First-principles data

Crystal, Symmetry, Theory, Result
ZrTaIr₆, "P4/mmm, tetragonal", r²SCAN, Bader partial charge averaged over Zr sites 1.86 e; Bader partial charge averaged over Ta sites 1.80 e; Bader partial charge averaged over Ir sites -0.61 e
Y₂IrSi₂, "P4/mbm, tetragonal", r²SCAN, Bader partial charge averaged over Y sites 1.56 e; Bader partial charge averaged over Ir sites -1.66 e; Bader partial charge averaged over Si sites -0.73 e
Sc₂Cr₄In₃C₃, "C2/c, monoclinic", r²SCAN, Bader partial charge averaged over Sc sites 1.61 e; Bader partial charge averaged over Cr sites 0.96 e; Bader partial charge averaged over In sites -0.58 e; Bader partial charge averaged over C sites -1.78 e
LiPuIr, "P4/nmm, tetragonal", r²SCAN, Bader partial charge averaged over Li sites 0.84 e; Bader partial charge averaged over Pu sites 1.14 e; Bader partial charge averaged over Ir sites -1.99 e
Bi10Te3, R-3m, r2SCAN+rVV10, Bader partial charge averaged over Bi sites 0.16 e; Bader partial charge averaged over Te sites -0.54 e
Ca₂Pd₃CuAs₄, "P4̄m2, tetragonal", r²SCAN, Bader partial charge averaged over Ca sites 1.46 e; Bader partial charge averaged over Pd sites -0.48 e; Bader partial charge averaged over Cu sites 0.14 e; Bader partial charge averaged over As sites -0.41 e
LaSbSe, Imm2, r2SCAN+rVV10, Bader partial charge averaged over La sites 1.74 e; Bader partial charge averaged over Sb sites -0.49 e; Bader partial charge averaged over Se sites -1.25 e
C₁₄H₁₇IO₃, "P1̄, triclinic", r2SCAN+rVV10, Bader partial charge averaged over C sites 0.19 e; Bader partial charge averaged over H sites 0.05 e; Bader partial charge averaged over O sites -1.19 e; Bader partial charge averaged over I sites 0.11 e
Sc4GaAl3, R-3m, r²SCAN, Bader partial charge averaged over Sc sites 1.30 e; Bader partial charge averaged over Ga sites -1.50 e; Bader partial charge averaged over Al sites -1.23 e
Sb₂Te₃, "Fdd2, orthorhombic", r2SCAN+rVV10, Bader partial charge averaged over Sb sites 0.56 e; Bader partial charge averaged over Te sites -0.37 e
La₂NiRhZn₄, "Amm2, orthorhombic", r²SCAN, Bader partial charge averaged over La sites 1.36 e; Bader partial charge averaged over Ni sites -0.71 e; Bader partial charge averaged over Rh sites -1.09 e; Bader partial charge averaged over Zn sites -0.23 e
ZnCr₂F₁₂, "P1̄, triclinic", r2SCAN+U+rVV10, Bader partial charge averaged over Zn sites 1.58 e; Bader partial charge averaged over Cr sites 2.49 e; Bader partial charge averaged over F sites -0.55 e